the reaction cyclo[C(CH3)(SiH3)CHCHCHCH]* → (MeCp)* + SiH3* on Si-terminated ZrSi2(021) (axes c < a < b) by RPBE//rev-vdW-DF2 (remark: the reactant is unbound in this method, so this means little) -> barrier height from the adsorbed reactant to the transition state 0.63 eV
Zr in place of one Al atom in the top plane of the Al-terminated Al3Ti(110) surface by RPBE on rescaled rev-vdW-DF2 geometries (remark: the same calculation in rev-vdW-DF2 missed its lab check on pure metals) -> E_f(Zr_Al) with respect to solid Zr and Al 0.96 eV, segregation energy relative to the equivalent site 5.4 Å below the surface (negative if this site is favored) -0.22 eV